Calculations on SrSi4O9 (P-6c2) (on the lattice of BaSi4O9) with PBEsol yield a bulk modulus of 123 GPa.
Calculations on Sr$_2$CaIrS$_6$ (P2$_1$/c) with r2SCAN yield a bulk modulus of 57 GPa.
Calculations on palladium monosilicide (Pm-3m) with HSE06 yield a bulk modulus of 166 GPa.
Calculations on Ni$_4$BPb (P4/mmm) with r2SCAN yield a bulk modulus of 155 GPa.
With PBEsol, we obtain for SrGe$_3$Te$_4$ (Pm) a bulk modulus of 35 GPa.
Calculations on Ta5Sb (Cmmm) with SevenNet-l3i5 (machine-learned potential) (remark: doubtful: it relaxed to a cell whose proportions differ from the given one's by over 8%) yield a bulk modulus of 191 GPa.
With PET-MAD-S 1.6 (machine-learned potential), we obtain for Ag$_2$Al$_2$SeS$_3$ (C2) a bulk modulus of 61 GPa.
Calculations on Mn$_2$Fe$_3$Pt$_5$ (P4/mmm) with PBEsol (remark: not the ground state) yield a bulk modulus of 208 GPa.
With rVV10, we obtain for MgMnSi (P4/nmm) a bulk modulus of 95 GPa.
With PET-OMat-S (machine-learned potential), we obtain for FeCo3Ag (Cmcm) a bulk modulus of 173 GPa.
With CHGNet 0.3.0 (machine-learned potential), we obtain for CoIn$_2$PbO$_6$ (R3) a bulk modulus of 108 GPa.
With PBEsol, we obtain for Cs$_2$ScBr$_5$ (P4/mmm) (fixed Cs$_2$ScCl$_5$ cell) a bulk modulus of 23 GPa.
Calculations on Mg$_3$CdO$_4$ (Cmmm) with PET-OMat-S (machine-learned potential) yield a bulk modulus of 144 GPa.
With r2SCAN, we obtain for In$_3$S$_4$ (Cmmm) a bulk modulus of 60 GPa.
With PET-OMat-S (machine-learned potential), we obtain for Ru$_4$Co$_4$Si$_3$Ge (Pm) a bulk modulus of 217 GPa.
With PET-OMAD-S (machine-learned potential), we obtain for NbWGe$_2$Si$_2$ (C2/m) a bulk modulus of 174 GPa.